According to DFT (PBEsol), Hf2ZnN (R-3m, rhombohedral) has a volume of 15.1 Å3/atom.